Computed values

Q: What does DD-PBE0 on HSE06 geometries give for a vacancy of O next to interstitial H in α-Al2O3 in R-3c (charge 0, spin 1/2, about C1 symmetry, nucleus: Al with 1 H at 1.65 Å and 5 O at 1.85 to 2.00 Å, 3.43 Å from the atom with the most spin) (remark: this charge is never the stable one; the isotropic part lacks core polarization)?
A: The isotropic hyperfine parameter a for ²⁷Al is 241 MHz and the axial part b of the aluminum-27 hyperfine interaction (A∥ = A_iso + 2b) is 11.5 MHz.

Task: estimate the PBEsol on HSE06 geometries result for an aluminum vacancy neighboring oxygen replacing nitrogen in aluminum nitride (AlN) (charge 0, spin 1, about Cs symmetry, nucleus: Al with 4 N at 1.88 to 1.89 Å, 1.88 Å from the atom with the most spin, mean of 2 alike) (remark: the isotropic part lacks core polarization).
Answer: isotropic hyperfine parameter a for ²⁷Al -9.40 MHz and axial part b of the aluminum-27 hyperfine interaction (A∥ = A_iso + 2b) 0.67 MHz

Task: estimate the r²SCAN on HSE06 geometries result for an oxygen vacancy neighboring aluminum replacing silicon in disilicon dinitride oxide (Si2N2O) in Cmc21 (charge 0, spin 1/2, about C1 symmetry, nucleus: Al with 3 N at 1.79 to 1.80 Å, part of the defect, 3.14 Å from the atom with the most spin) (remark: this charge is never the stable one; the isotropic part lacks core polarization).
Answer: isotropic hyperfine parameter a for ²⁷Al 78.1 MHz and axial part b of the aluminum-27 hyperfine interaction (A∥ = A_iso + 2b) 11.9 MHz

Q: What does HSE06 hybrid DFT give for a platinum substitutional neighboring an aluminum substitutional in silicon (Si) (charge 0, spin 1/2, about C1 symmetry, nucleus: Al with 3 Si at 2.43 to 2.45 Å and 1 Pt at 2.44 Å, part of the defect, 3.86 Å from the atom with the most spin) (remark: the isotropic part lacks core polarization)?
A: The isotropic hyperfine parameter a for ²⁷Al is -15.1 MHz and the axial part b of the aluminum-27 hyperfine interaction (A∥ = A_iso + 2b) is -0.83 MHz.